When tetragonal Rb2Sn2O5 [P4/mmm] (uniaxial [100] strain of +2.4%, laterally clamped) is calculated with GGA-PBE, the E(ε) − E(0) is 4.237 meV atom⁻¹ and the longitudinal stress in uniaxial tension (+) or compression (−) is 3.457 GPa.